* coesite (SiO2) in C2/c, -0.5% biaxial strain in the (010) plane: PBEsol strain-induced change in total energy 0.409 meV per atom, avg. in-plane stress (+ = tension) -1.124 GPa
* Rb2PdHg2Cl8 in C2/m, +1.5% shear strain between [010] and [001]: r2SCAN strain-induced change in total energy 0.079 meV per atom, τ 0.058 GPa
* In$_5$NP$_4$ in R3m, +1.5% uniaxial strain along [0001]: r2SCAN strain-induced change in total energy 2.001 meV per atom, σ$_{uniaxial}$ (tensile > 0) 1.826 GPa
* CuBC$_4$N$_4$ (copper(I) tetracyanoborate) in P-43m, -4.5% uniaxial strain along [001], other dimensions held: PBEsol strain-induced change in total energy 7.916 meV per atom, σ$_{uniaxial}$ (tensile > 0) -3.700 GPa
* w-indium(III) nitride, -2.4% uniaxial strain along [11-20]: PET-MAD-S 1.6 (machine-learned potential) strain-induced change in total energy 4.362 meV per atom, σ$_{uniaxial}$ (tensile > 0) -3.800 GPa
* GaAl$_6$P$_4$As$_3$ in R3m, +1% biaxial strain in the (11-20) plane: r2SCAN strain-induced change in total energy 2.365 meV per atom, avg. in-plane stress (+ = tension) 1.746 GPa
* NaScAg2Cl6 in R3, +1.5% biaxial strain in the (0001) plane, other dimensions held: PET-OMAD-S (machine-learned potential) strain-induced change in total energy 2.414 meV per atom, avg. in-plane stress (+ = tension) 1.072 GPa
* ordered Mg$_{0.5}$Cd$_{0.5}$S$_{0.25}$Se$_{0.75}$ in P3m1, +2% biaxial strain in the (11-20) plane, other dimensions held: LDA strain-induced change in total energy 7.395 meV per atom, avg. in-plane stress (+ = tension) 2.222 GPa
* TaRuAs in F-43m, +3% biaxial strain in the (111) plane, other dimensions held: r2SCAN strain-induced change in total energy 42.02 meV per atom, avg. in-plane stress (+ = tension) 12.12 GPa
* SnPtS2TeSe in C2/m, -2.4% uniaxial strain along [010]: r2SCAN+D3(BJ) strain-induced change in total energy 4.590 meV per atom, σ$_{uniaxial}$ (tensile > 0) -2.531 GPa
* TaMnIrAl in F-43m, +1.5% uniaxial strain along [111]: LDA strain-induced change in total energy 3.101 meV per atom, σ$_{uniaxial}$ (tensile > 0) 4.821 GPa
* CsSrCO$_3$F in P-6m2, +0.75% biaxial strain in the (11-20) plane: SevenNet-0 (machine-learned potential) strain-induced change in total energy 0.507 meV per atom, avg. in-plane stress (+ = tension) 0.585 GPa
* Ni2SiO4 in Fd-3m, +0.8% biaxial strain in the (110) plane: rigid-ion Morse (force field) strain-induced change in total energy 1.445 meV per atom, avg. in-plane stress (+ = tension) 3.024 GPa
* Mg$_3$N$_2$ (trimagnesium dinitride) in P6$_3$/mmc, +3% biaxial strain in the (0001) plane, other dimensions held: optB88-vdW strain-induced change in total energy 19.58 meV per atom, avg. in-plane stress (+ = tension) 7.339 GPa
* ordered Ge$_{0.25}$Si$_{0.75}$ in Cmcm, -0.75% biaxial strain in the (001) plane: Tersoff (force field) strain-induced change in total energy 1.424 meV per atom, avg. in-plane stress (+ = tension) -1.489 GPa
* VCoGe in P63/mmc, -2.4% biaxial strain in the (0001) plane: r2SCAN strain-induced change in total energy 19.76 meV per atom, avg. in-plane stress (+ = tension) -10.76 GPa
* Zn3TeS2 in I212121, +3% biaxial strain in the (001) plane, other dimensions held: Stillinger-Weber (force field) strain-induced change in total energy 24.03 meV per atom, avg. in-plane stress (+ = tension) 5.170 GPa
* B$_5$N$_2$P$_2$As in I-4m2, -1% uniaxial strain along [001]: r2SCAN strain-induced change in total energy 1.303 meV per atom, σ$_{uniaxial}$ (tensile > 0) -4.093 GPa
* GaAl$_2$P$_3$ in P3m1, +2% uniaxial strain along [0001]: LDA strain-induced change in total energy 3.800 meV per atom, σ$_{uniaxial}$ (tensile > 0) 3.057 GPa
* MgGa$_2$GeN$_4$ in I-42m, -0.5% uniaxial strain along [001]: r2SCAN strain-induced change in total energy 0.119 meV per atom, σ$_{uniaxial}$ (tensile > 0) -0.656 GPa
* delafossite silver aluminum oxide in R-3m, +2.4% biaxial strain in the (10-10) plane, other dimensions held: PET-OMAD-S (machine-learned potential) strain-induced change in total energy 16.48 meV per atom, avg. in-plane stress (+ = tension) 9.340 GPa
* chalcopyrite-type CuPN$_2$, -2.4% biaxial strain in the (110) plane: LDA strain-induced change in total energy 16.00 meV per atom, avg. in-plane stress (+ = tension) -11.73 GPa
* Ca2Co2BSi in Immm, -1% biaxial strain in the (100) plane: PET-OMAD-S (machine-learned potential) strain-induced change in total energy 1.413 meV per atom, avg. in-plane stress (+ = tension) -1.300 GPa
* ordered Mg$_{0.2}$Cd$_{0.4}$Hg$_{0.4}$Te in R3m, +2% biaxial strain in the (0001) plane: PET-OMat-S+D3(BJ) (machine-learned potential) strain-induced change in total energy 5.808 meV per atom, avg. in-plane stress (+ = tension) 1.341 GPa